DFT results

| Formula | Space group | System | Method | Remark | Result |
|---|---|---|---|---|---|
| amorphous HfO₂ with 6.7 OH groups/nm² | - | N atom (in C8H25HfN4; bonded to H, 2 C and Hf; donating an H bond to O) of reacted Hf(NMe2)4 (turned into C8H25HfN4 (with H from the slab, on Hf and O)), coverage 0.84 per nm² | HSE06 ΔSCF on r²SCAN+rVV10 geometries | not checked against measurements; one small patch, and a learned potential made the glass; other products may be lower | core-level N 1s binding-energy shift (relative to N bonded to 2 C and Hf in gaseous Hf(NMe2)4) 1.52 eV |
| reaction SiH2I2* → SiH2I* + I* on Si-terminated ZrSi2(021) (axes c < a < b) | - | - | r²SCAN+rVV10//rev-vdW-DF2 | not checked against measurements | reaction energy (each species adsorbed separately) -2.01 eV |
| bare Ru(0001) | - | tetrakis(dimethylamido)hafnium adsorbed on a full inhibitor layer of 2,2,6,6-tetramethyl-3,5-heptanedione (enol) (bound by Hthd → C11H19O2* + ½ H2; 1.9 per nm²), 1.57 nm² cell | r²SCAN+rVV10 | not checked against measurements | molecular adsorption energy (negative if bound) -0.68 eV |
| LuSi (lutetium monosilicide) | Cmcm, No. 63 | interstitial oxygen | r²SCAN + defect scattering theory | not checked against measurements | residual resistivity in the dilute limit (averaged over directions) 28.9 μΩ cm per at.%; residual resistivity in the dilute limit (along a) 41.9 μΩ cm per at.%; residual resistivity in the dilute limit (along b) 36.8 μΩ cm per at.%; residual resistivity in the dilute limit (along c) 7.98 μΩ cm per at.% |
| the aqueous conversion of [FeCl2(H2O)4] (octahedral, quintet) to [FeCl2(H2O)3] (trigonal bipyramidal, quintet) | - | balanced by liquid water | LC-ωPBE-D3(BJ)/SMD//B3LYP-D4 with no outer waters | not checked against measurements | standard Gibbs energy change at 25 °C -14.9 kJ/mol |
| amorphous mixed oxide of indium, gallium and zinc in the atomic proportions 2:3:1 | - | O atom (neighbours Ga at 1.87 Å (which has 5 O), Ga at 1.87 Å (4 O), In at 2.14 Å (6 O); 2.33 Å from the defect) at interstitial H (charge -1; as H on metal; nearest metals In at 1.8 Å, Ga at 1.8 Å, Zn at 2.8 Å, Ga at 3.0 Å and In at 3.1 Å) | LAK ΔSCF on r²SCAN geometries | not checked against measurements; a learned potential made the glass; usually not the lowest form at this charge; without the cell's charged background, about 0.2 eV higher per unit of positive charge | core-level O 1s binding-energy shift (relative to its element's mean in the defect-free film) -0.55 eV |
| NH₂-terminated α-cristobalite SiO₂(101) (4.9 NH₂/nm²) | - | (dimethylamino)trimethylsilane adsorbed, 1.63 nm² cell | HSE06-D3(BJ)//r²SCAN+rVV10 | not checked against measurements; the slab has a lower form; the surface is metastable, as it has a lower form | molecular adsorption energy (negative if bound) -0.72 eV |
| wurtzite GaN with B on 12.5% of the cation sites | - | stress-free, one quasi-random Ga42B6N48 cell | r2SCAN | not checked against measurements | static permittivity perpendicular to c (at fixed strain) 10.04; static permittivity along c (at fixed strain) 11.85 |
| InGaZnO4 | P2/m | interstitial Ga, Ga and Zn ordered in rows, charge +3 | r2SCAN | such values missed their lab check, which had only other elements; metastable, as the same atoms form a lower defect | initial-state In 3d binding-energy shift from the perfect crystal (one atom 4.0 Å from the defect's centre) 0.99 eV |
| *MoOCl₄ → *MoCl₄ + *O over Mo(110) | - | - | harmonic transition-state theory on rev-vdW-DF2 | this method missed its lab check on barriers; the saddle has no imaginary mode on a rigid slab; it probably has a faster way to split; further bonds break past the saddle | log10 of the forward rate constant in s⁻¹ (200 °C) 10.7; log10 of the forward rate constant in s⁻¹ (300 °C) 11.0; log10 of the forward rate constant in s⁻¹ (400 °C) 11.2; log10 of the backward rate constant in s⁻¹ (300 °C, per site at unit coverages) 1.0; log10 of the reaction probability per collision from the gas (300 °C) 0.0 |
| an N dangling bond (backed by three Ga) with O in place of the N near the interface of Al2SiO5 on GaN(0001) | - | 1.2 Å into the GaN from interface 2, the N face, (000-1), of GaN against Al2SiO5 | HSE06 | one site in one model | net spin moment (charge state +2) 0.00 μB; length of the O atom's shortest bond, to Ga (charge state +2) 1.874 Å; intrinsic atomic orbital (IAO) charge of the O atom (charge state +2) -0.73 e |
| WF₄ adsorbate on the silicon-terminated (112) face of tetragonal-phase WSi₂ | - | - | RPBE//rev-vdW-DF2 | the same calculation in rev-vdW-DF2 missed its lab check; some starts fell apart, so it may be short-lived | adsorption energy (negative if bound) -1.76 eV; formation energy (against W(s), HF(g) and H2(g)) -1.55 eV |
| amorphous gallium zinc oxide with an atomic Ga:Zn ratio of 5:1 | - | Ga atom (bonded to 4 O at 1.85 to 1.89 Å), defect-free, quenched sample 1 | HSE06 on r²SCAN geometries | such values missed their lab check; a learned potential made the glass | quadrupole coupling C_Q of ⁷¹Ga -14.6 MHz |
| substitutional hydrogen at the O site in the 180° polarization domain wall lying on (010) in Pca2_1 Hf₀.₅Zr₀.₅O₂ | - | with the tetragonal pattern reversed and the polar layers in register, which is locally Pbca, cations ordered in planes that alternate along c, charge +1, defect at (0.25, 0.75, 0.25) of the non-polar parent's cell, 3-fold O site, one defect per 53 Å² of wall | HSE06 on r²SCAN+rVV10 geometries | not checked against measurements; uncorrected for its images' field, which can attract the wall | binding energy to the wall (positive if they attract) 0.001 eV; size of its energy difference between the two domains 0.000 eV |
| amorphous mixed oxide of indium, gallium and zinc in the atomic proportions 10:1:1 | - | In atom (bonded to 5 O; 3.11 Å from the defect) at interstitial H (charge -1; as H on metal; nearest metals In at 1.9 Å, In at 2.0 Å, Ga at 2.8 Å, Ga at 3.0 Å and In at 3.1 Å) | r2SCAN | such values missed their lab check, which had only other elements; a learned potential made the glass; usually not the lowest form at this charge | quadrupole coupling C_Q of ¹¹⁵In 143 MHz; field-gradient asymmetry η 0.62 |
| reaction CH₃NC(CH₃)NCH₂O* + O* → CH₃NC(CH₃)NCHO* + OH* on the Cu(111) surface | - | - | harmonic transition-state theory on optB88-vdW//rev-vdW-DF2 | the same calculation in rev-vdW-DF2 missed its lab check on barriers | log10 of the forward rate constant in s⁻¹ (200 °C, per site at unit coverages) 5.2; log10 of the forward rate constant in s⁻¹ (300 °C, per site at unit coverages) 6.6; log10 of the forward rate constant in s⁻¹ (400 °C, per site at unit coverages) 7.5; log10 of the backward rate constant in s⁻¹ (300 °C, per site at unit coverages) -2.1 |
| clean (100)-oriented TiN surface | - | reaction RuCp2 → C10H9Ru* + H* (by C-H scission, on the surface's metal atoms; RuCp2 = bis(cyclopentadienyl)ruthenium) at a full inhibitor layer of acetic acid (bound by AcOH → C2H3O2* + ½ H2; 5.6 per nm²), 1.78 nm² cell, gas at 10 Pa | transition-state theory on r²SCAN+rVV10 | not checked against measurements; from a constrained structure, not a true saddle; with estimated vibrations | log10 of the prefactor of the reaction from the adsorbed state in s⁻¹ (250 °C) 12.8; log10 of the rate constant of the reaction from the adsorbed state in s⁻¹ (250 °C) -33.1 |
| free pair of neutral potassium and lead atoms | - | lowest electronic state found, spin-unrestricted | scalar-relativistic ωB97M-V | unlike r2SCAN's | net number of unpaired spins (0.5 Å apart) 1; net number of unpaired spins (0.6 Å apart) 3; net number of unpaired spins (2.2 Å apart) 1 |
| β-gallium sesquioxide | - | interstitial lithium, charge +1 | r2SCAN | such values missed their lab check | initial-state O 1s binding-energy shift from the perfect crystal (mean over 3 atoms 1.8 Å from the defect's centre) 0.56 eV; initial-state O 1s binding-energy shift from the perfect crystal (one atom 2.2 Å from the defect's centre) 0.39 eV; initial-state O 1s binding-energy shift from the perfect crystal (mean over 3 atoms 3.0 Å from the defect's centre) 0.37 eV; initial-state O 1s binding-energy shift from the perfect crystal (mean over 2 atoms 3.4 Å from the defect's centre) 0.30 eV; initial-state O 1s binding-energy shift from the perfect crystal (mean over 2 atoms 3.7 Å from the defect's centre) 0.56 eV |
| (100) crystal plane of beta-phase ZrF₄, as a surface | - | ligand transfer F* + HCl → Cl* + HF, which hands Cl to a top Zr atom (originally bonded to 6 F), 1.54 nm² cell | HSE06-D3(BJ)//r²SCAN+rVV10 | r2SCAN+rVV10 missed its lab check on barriers; a barrierless path may exist | activation barrier (from the adsorbed state) 0.60 eV; transition-state energy (relative to the separated reactants) 0.04 eV; reverse barrier (from the adsorbed products) 0.24 eV; overall barrier (largest rise from any state to a later one, desorption included) 0.73 eV |
| Al₃Ru₂ | I4/mmm, No. 139 | silicon replacing ruthenium | RPBE | not checked against measurements | formation energy relative to that of Si's most stable site (extreme Ru-rich limit, where a native defect costs no energy) 4.30 eV; formation energy relative to that of Si's most stable site (extreme Al-rich limit, where a native defect costs no energy) 0.84 eV; formation energy relative to that of Si's most stable site (chemical potentials midway between their two extremes) 2.57 eV |
| reaction Ir(CH₂CHCHCH₂)* + O* → Ir(CH₂CHCCH₂)* + OH* on the Ir(111) surface | - | - | harmonic transition-state theory on r²SCAN+rVV10//rev-vdW-DF2 | the same calculation in rev-vdW-DF2 missed its lab check on barriers | log10 of the forward rate constant in s⁻¹ (200 °C, per site at unit coverages) -4.6; log10 of the forward rate constant in s⁻¹ (300 °C, per site at unit coverages) -1.6; log10 of the forward rate constant in s⁻¹ (400 °C, per site at unit coverages) 0.5; log10 of the backward rate constant in s⁻¹ (300 °C, per site at unit coverages) 2.0 |
| cleavage of the Si–C bond in Si(OH)₃-CH₂SiH₃ (model cluster for SiC or SiCO) by aqueous F⁻ | - | no further explicit waters, etchant at 1 mol/L, associative path | ωB97M-V/SMD//B3LYP-D4 | this method missed its lab check; B3LYP-D4 and ωB97M-V disagree, so the saddle may be misplaced; with so few waters the separated reactants lie too high, so the etchant seems too reactive | Gibbs energy barrier at 25 °C (largest rise from the reactants or any minimum reached first) 85.4 kJ/mol; log10 of the Eyring rate per bond in s⁻¹ (25 °C, 1 mol/L of etchant) -2.2; log10 of the second-order Eyring rate constant per bond in L mol⁻¹ s⁻¹ (25 °C, dilute limit) 3.7 |
| Pca2₁ Hf₀.₅Zr₀.₅O₂ with 6.25% La on cation sites, compensated by vacancies on 1.56% of O sites | - | (001) film at -3% biaxial strain, one quasi-random Hf15Zr15La2O63 cell, uniform polarization reversal with oxygen crossing the cation planes, through Pbcm | r²SCAN+rVV10 | - | mean travel of the anions relative to the cations 0.667 Å; effective charge of an anion over its travel -1.95 e |